- barium hafnium arsenide (Ba₄HfAs₄) in P4₂/nmc, (100) surface, terminated by Ba (out of BaAs), with As (out of BaAs) and Ba₂HfAs₂ beneath, from the bulk band edges: r2SCAN+rVV10 electron affinity 1.92 eV
- C₆H₁₂Cl₂GeSe₂(110) surface in Cmc2₁, H-terminated, with Ge beneath, from the bulk band edges: DFT-HSE06 electron affinity 1.86 eV